Calculated properties

r2SCAN gives Hf5Sc3P8 in R-3m, rhombohedral a volume-normalized absorption cross section of a small nanosphere in water (400–700 nm) of 16 μm²/μm³ and a volume-normalized absorption cross section of a small nanosphere in water (700–1350 nm) of 13 μm²/μm³. r2SCAN predicts that Al2InAuBa in I4mm, tetragonal has a volume-normalized absorption cross section of a small nanosphere in water (400–700 nm) of 17 μm²/μm³ and a volume-normalized absorption cross section of a small nanosphere in water (700–1350 nm) of 6.0 μm²/μm³. r2SCAN predicts that Ti4ScS8 in R-3m, rhombohedral has a volume-normalized absorption cross section of a small nanosphere in water (400–700 nm) of 17 μm²/μm³ and a volume-normalized absorption cross section of a small nanosphere in water (700–1350 nm) of 7.7 μm²/μm³. r2SCAN predicts that Cu4Zr2YSi4 in Immm, orthorhombic has a volume-normalized absorption cross section of a small nanosphere in water (400–700 nm) of 11 μm²/μm³ and a volume-normalized absorption cross section of a small nanosphere in water (700–1350 nm) of 4.4 μm²/μm³. r2SCAN gives AgSc3C in I4/mcm, tetragonal a volume-normalized absorption cross section of a small nanosphere in water (400–700 nm) of 15 μm²/μm³ and a volume-normalized absorption cross section of a small nanosphere in water (700–1350 nm) of 7.4 μm²/μm³. r2SCAN predicts that PdFe3N in Pm-3m, cubic has a volume-normalized absorption cross section of a small nanosphere in water (400–700 nm) of 13 μm²/μm³ and a volume-normalized absorption cross section of a small nanosphere in water (700–1350 nm) of 5.8 μm²/μm³. r2SCAN predicts that Au2Ag in Cmcm, orthorhombic has a volume-normalized absorption cross section of a small nanosphere in water (400–700 nm) of 37 μm²/μm³ and a volume-normalized absorption cross section of a small nanosphere in water (700–1350 nm) of 0.83 μm²/μm³. r2SCAN+rVV10 predicts that BiCdSb in P-1, triclinic has a volume-normalized absorption cross section of a small nanosphere in water (400–700 nm) of 10 μm²/μm³ and a volume-normalized absorption cross section of a small nanosphere in water (700–1350 nm) of 2.9 μm²/μm³.